Simulation summary

We ran DFT (r2SCAN) on LaV2O6 (C2/m) and found that its mean distance from the La site to its 6 nearest neighbours is 2.406 Å.